First-principles data

compound  space group  case  functional  energy of substitution [eV]
Ge3 Se5 Sn3 Te1  P3m1  Sb incorporated on the Sn sublattice (Sb(Sn)) (site 2 of 3), 1 out of 9  SevenNet-0 (machine-learned potential)  0.6